Within PBEsol on HSE06 geometries, Cl on O's site next to Ga on Zr's site in monoclinic ZrO2 (space group P21/c) (charge -1, spin 1/2, on the O site with 3 Zr at a mean 2.09 Å, about C1 symmetry, nucleus: Zr with 7 O at 2.05 to 2.30 Å, 3.29 Å from the atom with the most spin) (remark: hardly checked against measurements for such a metal; this charge is never the stable one; much of the isotropic part may be the PAW potential's error; the isotropic part is numerically unsure by about 3 MHz; the orbital term is left out, and may be large; the isotropic part lacks core polarization) is found to have an isotropic component of the ⁹¹Zr hyperfine tensor of 7.02 MHz.